Simulation summary

- the reaction Ru(CH2CHCHCH2)* → Ru(CH2CHCHCH)* + H* on Ru(0001): RPBE//rev-vdW-DF2 intrinsic activation energy of the surface step, from the adsorbed reactant 0.51 eV
- C2H2(ads) → CHC(ads) + H(ads) on the Mo(321) surface: rev-vdW-DF2 (remark: this method missed its lab check) intrinsic activation energy of the surface step, from the adsorbed reactant 0.71 eV, transition-state energy relative to the gas-phase reactant -3.13 eV